Within DFT (PBEsol), In5GaAl2O12 in P1 (+3% (100) biaxial strain) is found to have a static relative permittivity of 13.7.
SbSeCl in P3m1 was studied in DFT-LDA, where its volume equals 26.1 A^3/atom.
Within DFT-LDA, MgCu2SiTe3Se in Cm is found to have a hole conductivity effective mass (directional harmonic mean) of 0.229 mₑ.
Within HSE06 hybrid DFT, La4O in Pm-3m (remark: without LO-TO splitting) is found to have a highest Γ-point phonon frequency of 241 cm-1.
Zr3NbC4 in Cmmm was studied in r2SCAN meta-GGA, where its DOS within ~0.2 eV of E_F equals 0.215 states/eV per atom.
InBSb2 in R3m was studied in DFT-LDA, where its DOS within ~0.2 eV of E_F equals 0.316 states/eV per atom.
SrZn3S4 in P4/mmm was studied in PET-OMAD-S (machine-learned potential), where its formation energy per atom equals -0.82 eV/atom.
Ta4CuGa in I422 was studied in MACE-MPA-0 (machine-learned potential), where its G_H equals 57.10 GPa, its Young's modulus (Voigt–Reuss–Hill average) equals 155.2 GPa, its elastic modulus C11 equals 252.8 GPa, its elastic modulus C12 equals 173.7 GPa, its elastic modulus C13 equals 138.2 GPa and its elastic modulus C33 equals 251.7 GPa.